Calculated properties

Ba-Au-In-Bi compound BaAu4In2Bi [R-3m, No. 166]; r2SCAN; second-order elastic constant C11: 101 GPa; second-order elastic constant C12: 65.9 GPa; second-order elastic constant C13: 51.2 GPa; second-order elastic constant C33: 62.4 GPa; second-order elastic constant C44: 25.7 GPa; second-order elastic constant C14: -13.9 GPa
zinc manganese telluride Zn2MnTe3 [Cc, No. 9]; r²SCAN+rVV10; second-order elastic constant C44: 16.8 GPa; second-order elastic constant C55: 17.0 GPa; second-order elastic constant C66: 21.4 GPa; second-order elastic constant C15: 6.6 GPa; second-order elastic constant C25: -6.0 GPa; second-order elastic constant C35: 0.2 GPa